Q: What does DFT (PBEsol) give for Ti3Mg2 (R-3m) (remark: without LO-TO splitting)?
A: The ω_max(Γ) is 316 cm⁻¹.

Q: What does RPA@r2SCAN give for TaMo2N (Cmmm, No. 65)?
A: The enthalpy of formation is -0.24 eV per atom.

Task: estimate the AM05+U result for LaNiB2 (Amm2, No. 38).
Answer: average volume per atom 15.0 A^3/atom

Task: estimate the AM05 result for ordered Ta0.5Nb0.5As0.25P0.75 (Pmm2, No. 25).
Answer: computed energy band gap 0.00 eV

Q: What does DFT (PBEsol) give for Ta3C2 (R-3m, No. 166)?
A: The DOS near E_F (about ±0.2 eV) is 0.291 states/eV per atom, the isotropically averaged Drude plasma energy is 5.129 eV, the in-plane Drude plasma frequency is 4.404 eV, the ħω_p,c is 6.335 eV, the direction-averaged ρλ is 13.25 10⁻¹⁶ Ω m² and the basal-plane ρλ is 17.07 10⁻¹⁶ Ω m².

Q: What does DFT-LDA give for IrNiCu (P3m1, No. 156)?
A: The DOS near E_F (about ±0.2 eV) is 1.370 states/eV per atom, the Fermi-surface average of v_F is 2.462 10⁵ m/s, the spin polarization around the Fermi energy is -6.99 % and the largest atomic spin magnetic moment is 0.198 Bohr magnetons.

Q: What does DFT (r2SCAN) give for wurtzite-kesterite Cu2ZnSiS4 (-1.5% biaxial strain in the (001) plane)?
A: The lowest zone-center optical phonon frequency (negative if imaginary) is 67.61 cm⁻¹, the one-third of the trace of the high-frequency dielectric tensor is 6.753 and the directionally averaged long-wavelength refractive index is 2.599.

Task: estimate the DFT (r2SCAN) result for Sn6S5Se (C2/m, No. 12).
Answer: lowest zone-center optical phonon frequency (negative if imaginary) -82.23 cm⁻¹

Q: What does r2SCAN+D3(BJ)-ATM give for Sr2ScTaO6 (P4/mmm, No. 123)?
A: The enthalpy of formation is -3.50 eV per atom.

Q: What does DFT (r2SCAN) give for ZrHfNiSi3 (Amm2, No. 38)?
A: The lowest zone-center optical phonon frequency (negative if imaginary) is 112.5 cm⁻¹.

Task: estimate the PBEsol+DMFT result for TiNb2Si2 (P4/mbm).
Answer: largest lasting magnetic moment of any d shell in the paramagnetic regime 0.082 Bohr magnetons, largest equal-time local magnetic moment of any d shell 1.718 Bohr magnetons and QP mass enhancement 1.115

Q: What does hybrid DFT (HSE06) give for Ba2CuO3 (Immm) (-0.75% biaxial strain in the (001) plane)?
A: The average volume per atom is 16.8 A^3/atom.

Q: What does DFT (PBEsol) give for Rb2CaMgBi2 (P-4m2)?
A: The average volume per atom is 38.1 A^3/atom.

Task: estimate the DFT (PBEsol) result for BaCaS2 (R-3m).
Answer: ε(0) 13.5

Task: estimate the PBEsol on HSE06 bands + spin-orbit coupling result for AlSbSiS (P3m1, No. 156).
Answer: 300 K electron mobility averaged over x, y and z 57.94 cm²/(V s), mobility of electrons within the basal plane at T = 300 K 55.54 cm²/(V s), c-axis electron mobility μ_n (300 K) 62.75 cm²/(V s), 300 K hole mobility μ_p, avg. over crystal directions 310.2 cm²/(V s) and basal-plane hole mobility at 300 K 465.1 cm²/(V s)

Q: What does r2SCAN+rVV10 give for W2O2Cl5F (C2/m, No. 12)?
A: The DOS near E_F (about ±0.4 eV) is 0.617 states/eV per atom and the frequency of the highest optical mode at Γ in the computed cell is 824.8 cm⁻¹.